TiIrRhPt (space group Pmmm), -1.5% uniaxial strain along [100] by HSE06 hybrid DFT (remark: without LO-TO splitting) => ω_max(Γ) 239 1/cm
CaIr2Ge2 (space group No. 139) by MACE-MPA-0 (machine-learned potential) => ΔHf -0.7 eV per atom